When polar orthorhombic (Pca21) Hf0.5Zr0.5O2 with Gd on 6.25% of the cation sites and compensating vacancies on 1.56% of the O sites ((001) film at -2% biaxial strain, one quasi-random Hf15Zr15Gd2O63 cell, single domain, axis 1 the long one and 3 along the polarization as counted from fluorite) is calculated with DFT (LDA) (remark: not checked against measurements), the C44 is 87 GPa, the C55 is 91 GPa and the C66 is 134 GPa. We ran DFT (LDA) on polar orthorhombic (Pca21) HfO2 with Ba on 3.12% of the cation sites and compensating vacancies on 1.56% of the O sites ((111) film at +1% biaxial strain, one quasi-random Hf31BaO63 cell, single domain, axis 1 the long one and 3 along the polarization as counted from fluorite) (remark: not checked against measurements) and found that its C44 is 90 GPa, its C55 is 88 GPa and its C66 is 122 GPa. We ran DFT (LDA) on polar orthorhombic HfO2 (space group 29) with cation-site Ca at 3.12% and compensating O vacancies on 1.56% of the O sublattice (coherently strained (001) film, -3% biaxial, disorder represented by one Hf31CaO63 quasirandom cell, single ferroelectric domain, 1-axis long, 3-axis parallel to the fluorite-referenced polarization) (remark: not checked against measurements) and found that its C44 is 95 GPa, its C55 is 105 GPa and its C66 is 150 GPa. We ran DFT (LDA) on polar orthorhombic ZrO2 (space group 29) with cation-site La at 6.25% and compensating O vacancies on 1.56% of the O sublattice (coherently strained (111) film, +2% biaxial, disorder represented by one Zr30La2O63 quasirandom cell, single ferroelectric domain, 1-axis long, 3-axis parallel to the fluorite-referenced polarization) (remark: not checked against measurements) and found that its C44 is 74 GPa, its C55 is 63 GPa and its C66 is 91 GPa.